Simulation summary

| Crystal | Case | Method | Remark | Result |
|---|---|---|---|---|
| freestanding Hf0.5Zr0.5O2 membrane with (111) faces and 5 cation layers, derived from the polar oIII polymorph (Pca2_1) | polar axis c, Hf and Zr in alternate planes, with 3 H2O taken up on each face per 45 Å² cell | r²SCAN+rVV10 | this method missed its lab check; includes the effect of the field from its faces' net charge | energy change from the bare film (per H2O taken up, negative if favorable) -1.437 eV |
| transition state of the gas-phase ligand exchange Pt(acac)2 + Si2H6 → PtH(acac) + CH3C(O)CHC(CH3)OSiH2SiH3 | singlet path, step 1 of 2; acac: acetylacetonate | ωB97X-D3(BJ) | - | Si-O distance (bond that the reaction forms) 3.16 Å; Si-O Mayer bond order (bond that the reaction forms) 0.00 |
| an isolated pair of neutral Cu and Xe atoms | lowest electronic state found, spin-unrestricted | scalar-relativistic r²SCAN | - | expectation value of S² (1.3 Å apart) 0.75; expectation value of S² (1.4 Å apart) 0.75; expectation value of S² (1.5 Å apart) 0.75; expectation value of S² (1.6 Å apart) 0.75; expectation value of S² (1.8 Å apart) 0.75; expectation value of S² (2 Å apart) 0.76 |
| amorphous SiO2 with 4.1 OH per nm² | etch step (*O)2SiF(OH) + H2O(g) → (*O)SiF(OH)2 + *OH (H2O breaking the Si-O back bond), at a site where one Si atom starts bonded to F at 1.59, O at 1.59, O at 1.61, O at 1.63 Å, 1.45 nm² cell | r²SCAN+rVV10 | this method missed its lab check on barriers; one patch of a glass that a learned potential made; one site of one small amorphous model; the reference surface relaxed to a lower form; the surface is metastable, as it has a lower form | activation barrier (from the adsorbed state) 1.42 eV; transition-state energy (relative to the separated reactants) 0.60 eV; reverse barrier 0.76 eV |